A W_Si center in diamond cubic silicon (space group Fd-3m, no. 227) (charge 0, spin 1, about Td symmetry, nucleus: Si with 4 Si at 2.36 Å, 3.88 Å from the atom with the most spin, mean of 12 alike) was studied in r²SCAN on HSE06 geometries (remark: the isotropic part lacks core polarization), where its Si-29 contact hyperfine constant equals -19.5 MHz and its silicon-29 dipolar hyperfine coupling constant (A∥ − A_iso)/2 equals -1.27 MHz.

The reaction [C2H5O]* + MoCl5 → Cl* + [C2H5O]MoCl4 at a full inhibitor layer of ethanol (bound by EtOH + OH* → C2H5O* + H2O; 3.4 per nm²), less one molecule per cell, on amorphous SiO2 surface with an OH density of 4.1 nm⁻² (in-plane cell area 1.45 nm², pressure of the gas 10 Pa) was studied in transition-state theory on HSE06-D3(BJ)//r²SCAN+rVV10 (remark: not checked against measurements; one patch of a glass that a learned potential made; the slab has a lower form; with estimated vibrations), where its log10 of the site-normalised net rate (s⁻¹) at 250 °C, parallel reactions not considered equals -4.1, its log10 of the site-normalised net rate (s⁻¹) at 400 °C, parallel reactions not considered equals -3.3 and its log10 of the site-normalised net rate (s⁻¹) at 550 °C, parallel reactions not considered equals -2.8.

O-site H (H_O) in an amorphous InGaZnO4 model cooled at 3 K/ps was studied in HSE06 (relaxed in HSE06) (remark: a learned potential made the glass; not checked against measurements; the RPA puts such levels lower in energy; leaves out sites that trap nothing; some of its traps are shallow in r2SCAN, and may ionise in a larger cell), where its standard deviation among sites of the thermodynamic charge transition level (+1/-1) equals 0.27 eV and its standard deviation of the (+1/-1) charge transition level over sites, after any downhill hop in each charge state equals 0.20 eV.

Within PBE0-D3(BJ)//ωB97X-D3(BJ) (ωB97X-V for some structures), the gas-phase reaction WCl5 + Si(NH2)4 → W(NHSi(NH2)3)Cl4 + HCl (second reactant: a molecular model of an amino group; surface modeled: silicon nitride) (remark: not checked against measurements; another of the model's groups binds in the highest saddle, which may lie too low; a far lower saddle may exist; strong spin-orbit coupling is left out) is found to have a transition-state enthalpy at 298 K (relative to the separated reactants, doublet path, step 2 of 2) of -54.8 kJ/mol.

A C_i center in β-silicon nitride (space group P63/m, no. 176) (charge -1, spin 1/2, about Cs symmetry, nucleus: C with 1 N at 1.47 Å and 3 Si at 1.84 to 1.85 Å, part of the defect, 1.47 Å from the atom with the most spin) was studied in PBEsol on HSE06 geometries, where its ¹³C isotropic hyperfine parameter a_iso equals -16.2 MHz, its anisotropic ¹³C HFC A_aniso (A∥ = A_iso + 2A_aniso) equals -2.98 MHz and its local spin population from Voronoi analysis equals 0.041 electrons.

Within rev-vdW-DF2, substitutional Al at a top-layer Si site of the Si-terminated IrSi(011) surface (shortest axis b, longest axis c) (remark: this method missed its lab check on pure metals) is found to have an E_sub (Al replacing Si, solid Al and Si as references) of -0.02 eV and a segregation energy relative to the equivalent site 4.5 Å below the surface (negative if this site is favored) of -0.25 eV.

Within r²SCAN-D4/SMD//B3LYP-D4 with no outer waters, the aqueous conversion of [Cu(C6H5O2)(H2O)3]⁺ (square pyramidal, doublet, ligand bound by 1 phenolic O and 1 phenolic OH, protonated at coordinated phenolic O) to [Cu(C6H5O2)(H2O)5]⁺ (octahedral, doublet, ligand bound by 1 phenolic O, protonated at phenolic O) (balanced by liquid water; ligand, in any protonation state: catecholate) (remark: not checked against measurements) is found to have a standard Gibbs energy difference (products − reactants) at 25 °C of -2.8 kJ mol⁻¹.

Within r²SCAN+rVV10, one CH4 molecule in BPSG dielectric containing three boron and two phosphorus atoms per 14 silicon atoms (represented by Si28B6P4O75) (single-cell bottleneck, center-to-nearest-atom distance 2.88 Å in the pristine glass, closest approach 2.45 Å between H and O, evaluated at the transition state) (remark: the glass is a bond-switching model; bonds of the glass change; the gas only turns or shifts at the saddle; counted from a lower form of the glass) is found to have a harmonic vibrational frequency of the guest's 7th highest mode with the glass atoms frozen of 1320 cm⁻¹, a harmonic vibrational frequency of the guest's 8th highest mode with the glass atoms frozen of 1310 cm⁻¹, a harmonic vibrational frequency of the guest's 9th highest mode with the glass atoms frozen of 1290 cm⁻¹, a harmonic vibrational frequency of the guest's 10th highest mode with the glass atoms frozen of 300 cm⁻¹, a harmonic vibrational frequency of the guest's 11th highest mode with the glass atoms frozen of 240 cm⁻¹ and a harmonic vibrational frequency of the guest's 12th highest mode with the glass atoms frozen of 220 cm⁻¹.

Within r²SCAN + Landauer transport, the asymmetric 65° grain boundary (5 -2 11)/(-6 -1 9) in D022 Al3Ti (remark: this method missed its lab check on pure metals' clean boundaries; without spin, though a magnetic state lies lower) is found to have an area-normalized resistance of 1.94 fΩ m², a R̄ (incident from (5 -2 11) grain) of 50.1 %, a R̄ (incident from (-6 -1 9) grain) of 51.3 % and an area-normalized Landauer conductance of 0.2616 ×10¹⁵ S/m².

O vacancy near the amorphous SiO2/amorphous InGaZnO4 interface (model 2) (1.3 Å into the amorphous InGaZnO4 from interface 2, total charge 0, reaction: the O vacancy + H2 → 2 H on its cations) was studied in r²SCAN + transition-state theory with a kT/h prefactor (remark: one path at one site in one model; an end point may not be fully relaxed; more than one step, with one saddle converged; not checked against measurements), where its decadic logarithm of the ZPVE-corrected rate constant of the reverse reaction in s⁻¹ at 125 °C equals -3.7 and its decadic logarithm of the ZPVE-corrected rate constant of the reverse reaction in s⁻¹ at 400 °C equals 3.3.

Within harmonic transition-state theory on RPBE//rev-vdW-DF2, the loss of SiH2 from cyclo[C(CH2CH3)(SiH2)CHCHCHCH](a) to give EtCp(a) + SiH2(a) on NiSi2 (Si-terminated (111) surface) is found to have a log10 of the rate constant of the forward reaction in s⁻¹ at 200 °C of 3.3, a log10 of the rate constant of the forward reaction in s⁻¹ at 300 °C of 5.0, a log10 of the rate constant of the forward reaction in s⁻¹ at 400 °C of 6.2 and a log10(k_rev/s⁻¹) at 300 °C, per site at unit coverages of 0.5.

a near-interface Si dangling bond backed by three Si, SiO2 on Si(001) (0.7 Å into the Si from interface 2, total charge 0, reaction: Si-H → bare Si + H on a nearby anion) was studied in HSE06 (remark: one path at one site in one model; this method missed its lab check), where its ΔE‡ (forward) equals 2.39 eV, its energy of the transition state relative to the final state equals 0.06 eV and its total-energy change from initial to final state equals 2.32 eV.

Within transition-state theory on r²SCAN+rVV10, tetraisopropoxohafnium adsorbed on a full inhibitor layer of aniline (bound by aniline → C6H6N* + ½ H2; 2.0 per nm²) on bare W(110) (1.48 nm² cell, gas at 10 Pa) (remark: not checked against measurements; with estimated vibrations) is found to have a log10 θ_mol,eq (fractional, non-reactive) at 250 °C of 0.0.

the decomposition of adsorbed Si(CH3)3(OC(CH3)(CHC(CH3)(O))) to adsorbed acetylacetonate and adsorbed Si(CH3)3 on Ru(0001) (acac: acetylacetonate) was studied in harmonic transition-state theory on RPBE//rev-vdW-DF2, where its log10(k_rev/s⁻¹) at 300 °C, per site at unit coverages equals 1.3 and its log10 of the reaction probability per gas-surface collision at 300 °C equals -21.9.

oxygen vacancy (V_O) in the vicinity of the Al2O3/Al0.25Ga0.75N(0001) interface (0.8 Å into the amorphous Al2O3 from interface 1, the Ga face, (0001), of Al0.25Ga0.75N against Al2O3, total charge 0, reaction: the O vacancy + H2 → 2 H on its cations) was studied in r²SCAN+rVV10 (remark: one path at one site in one model; an end point may not be fully relaxed; the path dips below its end; the products have a lower arrangement; not checked against measurements), where its total-energy change from initial to final state equals -0.28 eV.

Within rev-vdW-DF2, the reaction CH3* + O* → CH2* + OH* on Mo(321) (remark: not checked against measurements) is found to have a reaction energy at infinite separation of the adsorbed species of 0.70 eV.

A C atom (bonded to 2 C and N) of intact adsorbed aniline on monoclinic HfO2 (-111) surface after fluorination (18.3 × 10¹⁴ F atoms/cm²) (adsorbate coverage of 0.76 per nm²) was studied in PBEsol ΔSCF on r²SCAN+rVV10 geometries (remark: its lab check passed, but had no case like this; the surface is metastable, as it has a lower form; a bond of the surface opens), where its C 1s core-level binding energy (CLBE, from the surface's pre-adsorption vacuum level, aligned to one measured peak) equals 292.12 eV.

the reaction Rh(acac)(cod)(g) + 53/2 N2O(g) → Rh(s) + 13 CO2(g) + 7 H2(g) + 53/2 N2(g) + 5/2 H2O(g) (acac: acetylacetonate, cod: 1,5-cyclooctadiene) was studied in CCSD(T) with measured sublimation enthalpies, where its enthalpy of reaction at 298 K equals -79.88 eV.

Within optB88-vdW//rev-vdW-DF2, the surface reaction BN(ads) → B(ads) + N(ads) on Si-terminated t-WSi2(112), t = tetragonal (remark: not checked against measurements; the surface itself rearranges; an adsorbed atom has sunk below the surface) is found to have a reaction energy at infinite separation of the adsorbed species of -0.02 eV.

Within HSE06, Si_C–V_C in 4H-silicon carbide (4H polytype, charge +1, spin 1/2, on the quasi-cubic site of C and the quasi-cubic site of C, about C1 symmetry, nucleus: Si with 3 C at 1.85 to 1.89 Å, 3.2 Å from the atom with the most spin) (remark: the isotropic part lacks core polarization) is found to have an eigenvalue of A(²⁹Si) closest to zero of -66.3 MHz, a ²⁹Si hyperfine parameter A2 (principal values ordered by magnitude) of -68.6 MHz and a largest-magnitude principal value of the ²⁹Si hyperfine tensor of -123 MHz.

Within binary-encounter-Bethe (BEB) theory on Hartree-Fock orbitals with an ωB97M-V threshold, gaseous GeF4 (name: germanium tetrafluoride) (remark: not checked against measurements; its ionization threshold is unsure) is found to have a total electron-impact ionization cross section at 20 eV of 0.403 Å², a total electron-impact ionization cross section at 30 eV of 2.27 Å², a total electron-impact ionization cross section at 50 eV of 4.49 Å², a total electron-impact ionization cross section at 70 eV of 5.52 Å², a total electron-impact ionization cross section at 100 eV of 6.07 Å² and a total electron-impact ionization cross section at 200 eV of 5.72 Å².

Pd15P2 (space group R-3, no. 148) (r²SCAN geometry) was studied in PBEsol, where its ρλ along the a axis at constant λ equals 21.3 ×10⁻¹⁶ Ω m², its ρλ along the c axis at constant λ equals 22.3 ×10⁻¹⁶ Ω m² and its ρ×λ figure of merit (constant mean free path, from the isotropic average of the conductivity tensor) equals 21.6 ×10⁻¹⁶ Ω m².

P on O's site in alpha-Al2O3 (space group R-3c) (net spin 0 μB at charge +1 and 1 μB at charge 0) was studied in r²SCAN (remark: a lower electronic state was found; such barriers missed their lab check, and real ones can be far lower), where its non-radiative electron-capture barrier by Marcus theory, starting from charge state +1 equals 0.42 eV.

Within r²SCAN-D4//ωB97X-D3(BJ), the gas-phase dissociative electron attachment e⁻ + NbOBr3 → NbBr3 + O⁻ (remark: not checked against measurements) is found to have a thermochemical reaction threshold ΔE(0 K) of 6.16 eV.

surface decomposition of Si3H8* to SiH3SiHSiH3* + H* on the Si termination of Mo3Si(110) was studied in r²SCAN+rVV10//rev-vdW-DF2 (remark: the same calculation in rev-vdW-DF2 missed its lab check; it probably has a faster way to split), where its forward barrier Ea,fwd, referenced to the adsorbed reactant equals 0.39 eV and its energy of the activated complex relative to the reactant in the gas phase equals -1.87 eV.

the reaction Ti(N(CH3)2)2(NH)* → Ti(N(CH3)2)(NH)* + N(CH3)2* on N/Ti-terminated TiN(100) was studied in r²SCAN+rVV10//rev-vdW-DF2 (remark: this method puts whole depositions too far uphill), where its reaction energy at infinite separation of the adsorbed species equals 1.23 eV.

a single Cl-for-O substitution in amorphous-phase Ga2O3 (O site, d(Ga–O) = 1.81, 1.89, 1.90 Å in the defect-free cell, EF = E_CBM, chemical potentials from ½Cl2 and ½O2) was studied in HISS (remark: a learned potential made the glass; not checked against measurements; one site in one model; the ion has left its site, so it's more like an interstitial near a neutral vacancy), where its E_f (q = -1) equals 2.74 eV.

CH3CCN(CH3)CH3 adsorbed on Al/Ni-terminated NiAl(110) was studied in detailed balance with unit sticking on optB88-vdW//rev-vdW-DF2 (remark: the same calculation in rev-vdW-DF2 missed its lab check on binding energies), where its log₁₀ of the desorption rate coefficient in s⁻¹ at 200 °C equals -3.4, its log₁₀ of the desorption rate coefficient in s⁻¹ at 300 °C equals 0.6 and its log₁₀ of the desorption rate coefficient in s⁻¹ at 400 °C equals 3.5.

the gas-phase dissociative ionization e⁻ + TiMeCl → TiMe⁺ + Cl + 2 e⁻ was studied in r²SCAN-D4//ωB97X-D3(BJ) (remark: not checked against measurements), where its thermochemical reaction threshold ΔE(0 K) equals 11.52 eV.

Within r²SCAN, monolayer In2Se3 with the α-In2Se3-type structure (biaxial strain of +2%, optimized from a polar starting geometry, lower metal four-coordinate and upper metal six-coordinate) (remark: not checked against measurements) is found to have a valence band maximum with respect to the top-surface vacuum level of -6.805 eV and a conduction band minimum relative to the top vacuum level of -5.707 eV.

Within r²SCAN+rVV10, Co-doped m-ZrO2 (P21/c), 6.25 cat% Co, with 3.12% compensating O vacancies (cell and ions relaxed to zero stress, single Zr30Co2O62 SQS cell) (remark: not checked against measurements) is found to have a shortest edge length of the pseudo-cubic unit cell of 5.141 angstrom, a length of the middle pseudocubic axis of 5.201 angstrom and a pseudocubic long-axis length of 5.301 angstrom.

gaseous MgCp(nPr) was studied in PBE0-D3(BJ), where its electric dipole moment equals 0.47 D, its E_HOMO equals -6.34 eV, its theoretical energy difference between the LUMO and the HOMO equals 5.97 eV, its E_ZPVE equals 461.9 kJ mol⁻¹, its entropy at 298 K and standard pressure equals 424 J/(mol K) and its harmonic wavenumber of the strongest infrared band equals 801 cm⁻¹.